{"formula": "In-Ga-O in the amorphous phase (In:Ga at. ratio 1:5)", "case": "Ga atom (with a share of the trapped electrons; neighbours O at 1.94, 1.95, 1.99 and 2.14 Å; nearest metal Ga at 2.44 Å; 1.71 Å from the defect) at an O vacancy with one H 3.0 Å away (charge -1; as H on metal; the missing O was bonded to 3 Ga; the metals nearest to the vacant site are Ga at 1.4 Å, Ga at 1.7 Å, Ga at 2.2 Å, Ga at 3.5 Å and Ga at 3.5 Å)", "xc": "r²SCAN ΔSCF", "remark": "not checked against measurements; a learned potential made the glass; metals trap two of the electrons, and in HSE06 such forms are almost never as stable as charge +1; includes a lasting rearrangement of the glass; without the cell's charged background, about 0.2 eV higher per unit of positive charge", "Ga 2p core-level shift (CLS) from the mean Ga binding energy in the pristine film [eV]": -0.53}